Computed values

t-zirconium dioxide, +4.5% shear, axes [001] and [100]
functional: rigid-ion Morse (force field)
remark: doubtful: this method may have relaxed the cell to another structure than the given one
strain energy: 7.730 meV per atom
shear stress: 4.982 GPa